First-principles data

1. Co(0001) + adatom, added Co atom (originally bonded to 3 Co) carrying 4 CO, 1.31 nm^2 surface supercell: r2SCAN+rVV10 (remark: a state may be metastable) Bader charge of the Co atom 0.55 e, total Bader charge of the ligands -2.07 e, outward displacement of the Co atom 0.24 Å, length of the Co atom's shortest bond to the surface 2.37 Å, number of the Co atom's remaining bonds to the surface 3
2. ordered Ge₀.₂₅Si₀.₇₅ (P-4m2), substitutional Co impurity at the Ge site (Co_Ge), ordered alloy: DFT-r2SCAN (remark: may be far off, from a poor partition) Bader charge of the Co atom (defect charge +1) -0.67 e, Bader charge of the Co atom (defect charge 0) -0.53 e
3. CoCl₂(10-14) facet, top Co atom (originally bonded to 5 Cl) carrying 1 I (the surface has 1 Cl fewer), 1.49 nm^2 surface supercell: r2SCAN+rVV10 Bader charge of the Co atom 1.13 e, outward displacement of the Co atom 0.08 Å, length of the Co atom's shortest bond to the surface 2.33 Å, number of the Co atom's remaining bonds to the surface 4
4. baddeleyite (O₂Zr), interstitial Co atom (Coᵢ): DFT-r2SCAN (remark: this charge state isn't settled) Bader charge of the Co atom (defect charge +1) 0.82 e